DFT results

rhombohedral CoFe intermetallic (space group R-3m) (at p = 7.5 GPa) was studied in r²SCAN, where its density of states within about 0.2 eV of the Fermi energy equals 0.771 states/eV per atom, its average v_F equals 3.600 10⁵ m/s, its spin polarisation in the vicinity of the Fermi level equals -66.22 % and its highest spin moment of any atom equals 2.808 μ_B. In the lab, CoFe (CuZn type, Pm-3m) at ambient pressure shows an ordered moment of 3 μB (for Fe, ordered state).
Within PBE, orthorhombic chromium hafnium zirconium nitride Cr₂HfZrN₄ (space group Cmmm) (-3% equibiaxial strain in (001)) is found to have a density of states within about 0.2 eV of the Fermi energy of 0.344 states/eV per atom, a spin polarisation in the vicinity of the Fermi level of 10.19 %, a highest spin moment of any atom of 2.624 μ_B, an E_strain of 33.39 meV atom⁻¹ and a direction-averaged in-plane stress σ_ip (positive for tension) of -17.18 GPa.
orthorhombic magnesium gallium arsenide MgGa₂As₂ (space group Cmmm) was studied in PBEsol (remark: doubtful), where its density of states within about 0.2 eV of the Fermi energy equals 0.367 states/eV per atom.
Within r²SCAN, trigonal AlBP₂ (space group P-3m1) (at p = 8 GPa) is found to have a density of states within about 0.2 eV of the Fermi energy of 0.265 states/eV per atom.
monoclinic AgCu₅Sn₂ intermetallic (space group Pm) (-1% equibiaxial strain in (010)) was studied in PBE (remark: doubtful), where its density of states within about 0.2 eV of the Fermi energy equals 0.270 states/eV per atom.
CsCl-type GdCu was studied in r²SCAN (remark: doubtful), where its density of states within about 0.2 eV of the Fermi energy equals 0.776 states/eV per atom and its spin polarisation in the vicinity of the Fermi level equals 12.59 %.
Within SCAN, orthorhombic Zr₄CN₃ (space group Cmmm) (-1% [001] uniaxial strain) is found to have a density of states within about 0.2 eV of the Fermi energy of 0.271 states/eV per atom.
Within LDA, monoclinic zirconium molybdenum selenide ZrMoSe₄ (space group P2/m) is found to have a density of states within about 0.2 eV of the Fermi energy of 0.614 states/eV per atom.
Ta4GeAlC2 (space group P-6m2) (on the lattice of Zr4GeAlC2) was studied in PBE, where its density of states within about 0.2 eV of the Fermi energy equals 0.460 states/eV per atom.
Within WC, trigonal AgInSn intermetallic (space group P3m1) is found to have a density of states within about 0.2 eV of the Fermi energy of 0.426 states/eV per atom and an average v_F of 9.767 10⁵ m/s.
Within WC, Ni2GeSi (space group Pmc21) (+3% biaxial strain in the (001) plane) is found to have a density of states within about 0.2 eV of the Fermi energy of 0.342 states/eV per atom, an E_strain of 15.73 meV atom⁻¹ and a direction-averaged in-plane stress σ_ip (positive for tension) of 5.849 GPa.
rhombohedral AuBiTeSe (space group R3m) was studied in PBEsol, where its density of states within about 0.2 eV of the Fermi energy equals 0.324 states/eV per atom and its average v_F equals 7.706 10⁵ m/s.
D022 titanium trialuminide was studied in LDA (VWN), where its density of states within about 0.2 eV of the Fermi energy equals 0.442 states/eV per atom and its average v_F equals 4.533 10⁵ m/s.
Within LAK, AlBNSb (space group P3m1) is found to have a density of states within about 0.2 eV of the Fermi energy of 0.069 states/eV per atom.
Within PBE, rhombohedral molybdenum zirconium titanium nitride Mo₂Zr₂TiN₅ (space group R-3m) (remark: doubtful: the k-mesh, or the interpolation on it, may be too coarse) is found to have a density of states within about 0.2 eV of the Fermi energy of 0.507 states/eV per atom.
Within WC, L12 Ni₃Ge (space group Pm-3m) (remark: doubtful) is found to have a density of states within about 0.2 eV of the Fermi energy of 0.498 states/eV per atom.
Within PBEsol, hexagonal palladium monogermanide (PdGe) (space group P6₃/mmc) (relaxed from the NiAs structure type) is found to have a density of states within about 0.2 eV of the Fermi energy of 0.401 states/eV per atom and an average v_F of 8.355 10⁵ m/s.
Within PBE, rhombohedral Ga₂Al₃N₂As₃ (space group R3m) is found to have a density of states within about 0.2 eV of the Fermi energy of 0.072 states/eV per atom.
tetragonal barium calcium ruthenium oxide BaCaRu₂O₆ (space group I-42m) (cell parameters taken from SrCaRu₂O₆) was studied in SCAN, where its density of states within about 0.2 eV of the Fermi energy equals 1.020 states/eV per atom and its highest spin moment of any atom equals 0.000 μ_B.
A two-dimensional crystal of niobium(IV) telluride (NbTe₂) (cell parameters taken from MoTe₂) was studied in PBEsol, where its density of states within about 0.2 eV of the Fermi energy equals 1.255 states/eV per atom.
tetragonal TaTiRu₂ intermetallic (space group P4/mmm) (+1.5% [110]/[001] shear strain) was studied in PBEsol (remark: doubtful), where its density of states within about 0.2 eV of the Fermi energy equals 0.854 states/eV per atom.
trigonal Fe₃CoPtNi intermetallic (space group P3m1) (-0.75% equibiaxial strain in (0001)) was studied in LDA, where its density of states within about 0.2 eV of the Fermi energy equals 1.180 states/eV per atom, its highest spin moment of any atom equals 2.377 μ_B, its E_strain equals 1.698 meV atom⁻¹ and its direction-averaged in-plane stress σ_ip (positive for tension) equals -3.222 GPa.
Within PBEsol, orthorhombic FeCoPdNi intermetallic (space group Pmmm) is found to have a density of states within about 0.2 eV of the Fermi energy of 0.766 states/eV per atom, an average v_F of 3.526 10⁵ m/s, a spin polarisation in the vicinity of the Fermi level of -60.23 % and a highest spin moment of any atom of 2.895 μ_B.
HfTa2NbC4 (space group P2/m) was studied in MS2, where its density of states within about 0.2 eV of the Fermi energy equals 0.310 states/eV per atom.